{"compound": "SrAu2SnSe4", "space_group": "I222", "system": "missing gold atom (V_Au)", "method": "r2SCAN+rVV10 with HSE06 band edges", "E(0/-) - E_VBM [eV]": 0.04, "E_CBM - E(0/-) [eV]": 1.27}
{"compound": "beta-Lu2Si2O7", "system": "missing silicon atom (V_Si)", "method": "r2SCAN with HSE06 band edges", "E(0/-) - E_VBM [eV]": 2.73, "E_CBM - E(0/-) [eV]": 3.81, "E(-/2-) - E_VBM [eV]": 3.06, "E_CBM - E(-/2-) [eV]": 3.48, "E(2-/4-) - E_VBM [eV]": 3.95, "E_CBM - E(2-/4-) [eV]": 2.59}
{"compound": "Bi3Ga5O12", "space_group": "Ia-3d", "system": "hydrogen interstitial (H_i)", "method": "HSE06 hybrid DFT", "E(+/-) - E_VBM [eV]": 3.30, "E_CBM - E(+/-) [eV]": 1.11}
{"compound": "HfZrO4", "space_group": "Pc", "system": "Sr on Hf's site next to Y on Zr's site, an ordered alloy", "method": "r2SCAN meta-GGA", "remark": "the host may rearrange around Sr_Hf–Y_Zr(+1); the host may rearrange around Sr_Hf–Y_Zr(0)", "E(+/0) - E_VBM [eV]": 0.06}
{"compound": "4H-SiC", "system": "arsenic-nitrogen pair (As_Si–N_C)", "method": "r2SCAN meta-GGA", "E(2+/+) - E_VBM [eV]": 1.32, "E(+/0) - E_VBM [eV]": 1.48}
{"compound": "Bi2CuSbO6", "space_group": "P21/c", "system": "F on O's site, site 4e at 0.33 0.72 0.44", "method": "r2SCAN with HSE06 band edges", "remark": "further charges may be stable", "E(+/-) - E_VBM [eV]": 1.96, "E_CBM - E(+/-) [eV]": 0.92}
{"compound": "Rb2WO4", "space_group": "C2/m", "system": "barium-for-rubidium substitution (Ba_Rb), site 4i at 0.01 0 0.24", "method": "HSE06 hybrid DFT", "remark": "further charges may be stable", "E(+/0) - E_VBM [eV]": 5.48, "E_CBM - E(+/0) [eV]": 0.70}
{"compound": "monoclinic HfO2", "space_group": "P2_1/c", "system": "sulfur-oxygen pair (S_O–O_i)", "method": "PBE0", "remark": "S_O–O_i(+4) has rearranged away from the named sites; S_O–O_i(+2) has rearranged away from the named sites", "E(4+/2+) - E_VBM [eV]": 1.77}
{"compound": "zinc-blende GaAs", "system": "beryllium-vacancy pair (Be_Ga–V_Ga)", "method": "HSE06 hybrid DFT", "remark": "Be_Ga–v_Ga can rearrange into a lower defect", "E(-/2-) - E_VBM [eV]": 0.44, "E_CBM - E(-/2-) [eV]": 0.91, "E(2-/3-) - E_VBM [eV]": 0.65, "E_CBM - E(2-/3-) [eV]": 0.70, "E(3-/4-) - E_VBM [eV]": 1.25, "E_CBM - E(3-/4-) [eV]": 0.10}
{"compound": "ScOCl", "space_group": "Pmmn", "system": "missing oxygen atom (V_O)", "method": "DD-RSH-CAM", "E(2+/+) - E_VBM [eV]": 3.73, "E_CBM - E(2+/+) [eV]": 4.11, "E(+/0) - E_VBM [eV]": 4.86, "E_CBM - E(+/0) [eV]": 2.98, "E(0/-) - E_VBM [eV]": 6.96, "E_CBM - E(0/-) [eV]": 0.89}
{"compound": "ekanite (Ca2ThSi8O20)", "system": "erbium-for-calcium substitution (Er_Ca)", "method": "r2SCAN with HSE06 band edges", "remark": "4f levels left out", "E(+/0) - E_VBM [eV]": 5.96, "E_CBM - E(+/0) [eV]": 0.84}
{"compound": "PrErH2Cl4", "space_group": "P-6m2", "system": "zirconium-for-erbium substitution (Zr_Er)", "method": "r2SCAN+rVV10 with HSE06 band edges", "remark": "4f levels left out", "E(+/0) - E_VBM [eV]": 3.50, "E_CBM - E(+/0) [eV]": 1.50}
{"compound": "anatase TiO2", "space_group": "I4_1/amd", "system": "carbon-for-oxygen substitution (C_O)", "method": "HSE06 hybrid DFT", "remark": "further charges may be stable", "E(4+/2-) - E_VBM [eV]": 3.23, "E_CBM - E(4+/2-) [eV]": 0.43}
{"compound": "hexagonal La2O3", "system": "aluminum-strontium pair (Al_La–Sr_La)", "method": "PBE0", "remark": "the host may rearrange around Al_La–Sr_La(+1)", "E(+/0) - E_VBM [eV]": 1.08}
{"compound": "HfSiO4", "space_group": "I41/amd", "system": "La on Hf's site next to Si on Hf's site", "method": "HSE06 hybrid DFT", "E(0/-) - E_VBM [eV]": 1.07, "E_CBM - E(0/-) [eV]": 6.17, "E(-/2-) - E_VBM [eV]": 5.43, "E_CBM - E(-/2-) [eV]": 1.81, "E(2-/3-) - E_VBM [eV]": 5.83, "E_CBM - E(2-/3-) [eV]": 1.41}
{"compound": "BaS3", "space_group": "P-421m", "system": "interstitial H", "method": "HSE06 hybrid DFT", "E(+/0) - E_VBM [eV]": 0.96, "E_CBM - E(+/0) [eV]": 1.51, "E(0/-) - E_VBM [eV]": 1.05, "E_CBM - E(0/-) [eV]": 1.42}
{"compound": "cubic HfV2O7", "space_group": "Pa-3", "system": "aluminum-for-hafnium substitution (Al_Hf)", "method": "HSE06 hybrid DFT", "remark": "further charges may be stable", "E(0/-) - E_VBM [eV]": 0.86, "E_CBM - E(0/-) [eV]": 3.29}
{"compound": "Cu2ZnSiTeS3", "space_group": "Cm", "system": "aluminum-for-zinc substitution (Al_Zn)", "method": "r2SCAN with HSE06 band edges", "remark": "further charges may be stable", "E(+/-) - E_VBM [eV]": 1.46, "E_CBM - E(+/-) [eV]": 0.39}
{"compound": "HfS3", "space_group": "P2_1/m", "system": "chlorine-for-sulfur substitution (Cl_S), site 2e at 0.74 0.25 0.45", "method": "r2SCAN+rVV10 with HSE06 band edges", "remark": "further charges may be stable", "E(+/0) - E_VBM [eV]": 1.87, "E_CBM - E(+/0) [eV]": 0.10}
{"compound": "θ-Al2O3", "system": "aluminum interstitial (Al_i)", "method": "HSE06 hybrid DFT", "E(3+/+) - E_VBM [eV]": 4.49, "E_CBM - E(3+/+) [eV]": 2.10}
{"compound": "SrBe2N2", "space_group": "I4/mcm", "system": "silicon-for-nitrogen substitution (Si_N)", "method": "HSE06 hybrid DFT", "E(0/-) - E_VBM [eV]": 2.29, "E_CBM - E(0/-) [eV]": 0.78}
{"compound": "CdInPSe", "space_group": "R3m", "system": "selenium antisite on the phosphorus site (Se_P)", "method": "r2SCAN+rVV10 with HSE06 band edges", "E(+/0) - E_VBM [eV]": 1.35, "E_CBM - E(+/0) [eV]": 0.01}
{"compound": "Hg2ZnTe3", "space_group": "Cc", "system": "N on Te's site, site 4a at 0.12 0.43 0.36", "method": "r2SCAN+rVV10 with HSE06 band edges", "E(0/-) - E_VBM [eV]": 0.01, "E_CBM - E(0/-) [eV]": 0.65}
{"compound": "Na2Li(NH2)3", "space_group": "P4_2/m", "system": "nitrogen interstitial (N_i)", "method": "HSE06 hybrid DFT", "E(+/0) - E_VBM [eV]": 1.41, "E_CBM - E(+/0) [eV]": 2.58, "E(0/-) - E_VBM [eV]": 3.53, "E_CBM - E(0/-) [eV]": 0.46}
{"compound": "ZrSi2O6", "space_group": "C2/c", "system": "Al on Si's site", "method": "r2SCAN with HSE06 band edges", "remark": "further charges may be stable", "E(0/-) - E_VBM [eV]": 1.90, "E_CBM - E(0/-) [eV]": 4.89}
{"compound": "RbLiHfS3", "space_group": "Cmcm", "system": "Li on Rb's site", "method": "DD-RSH-CAM", "remark": "further charges may be stable", "E(2+/0) - E_VBM [eV]": 0.42, "E_CBM - E(2+/0) [eV]": 2.70}
{"compound": "Ca3AlP3", "space_group": "Pnma", "system": "Al on P's site, site 4c at 0.04 0.25 0.35", "method": "r2SCAN with HSE06 band edges", "E(2+/+) - E_VBM [eV]": 0.33, "E_CBM - E(2+/+) [eV]": 1.23, "E(+/0) - E_VBM [eV]": 0.48, "E_CBM - E(+/0) [eV]": 1.08, "E(0/-) - E_VBM [eV]": 0.99, "E_CBM - E(0/-) [eV]": 0.57}
{"compound": "CaZn2Sb2", "space_group": "P-3m1", "system": "Zn on Ca's site", "method": "r2SCAN+rVV10 with HSE06 band edges", "remark": "further charges may be stable", "E(0/2-) - E_VBM [eV]": 0.32, "E_CBM - E(0/2-) [eV]": 0.19}
{"compound": "ordered In0.5Ga0.5N", "space_group": "I-42d", "system": "gallium interstitial (Ga_i)", "method": "r2SCAN with HSE06 band edges", "remark": "further charges may be stable", "E(3+/2+) - E_VBM [eV]": 1.41, "E_CBM - E(3+/2+) [eV]": 0.09, "E(2+/+) - E_VBM [eV]": 1.46, "E_CBM - E(2+/+) [eV]": 0.04, "E(+/0) - E_VBM [eV]": 1.49, "E_CBM - E(+/0) [eV]": 0.01}
{"compound": "Rb4ThMo4O16", "space_group": "C2/c", "system": "fluorine-for-oxygen substitution (F_O), site 8f at 0.18 0.29 0.08", "method": "r2SCAN with HSE06 band edges", "E(+/0) - E_VBM [eV]": 4.14, "E_CBM - E(+/0) [eV]": 1.00}
{"compound": "SbAsSe3", "space_group": "Pnma", "system": "tellurium-for-antimony substitution (Te_Sb)", "method": "r2SCAN+rVV10 with HSE06 band edges", "E(+/-) - E_VBM [eV]": 0.64, "E_CBM - E(+/-) [eV]": 0.30}
{"compound": "Pb2Ti3O8", "space_group": "C2/m", "system": "lead interstitial (Pb_i)", "method": "r2SCAN+rVV10 with HSE06 band edges", "remark": "further charges may be stable", "E(4+/2+) - E_VBM [eV]": 0.42, "E_CBM - E(4+/2+) [eV]": 2.39, "E(2+/+) - E_VBM [eV]": 1.71, "E_CBM - E(2+/+) [eV]": 1.11}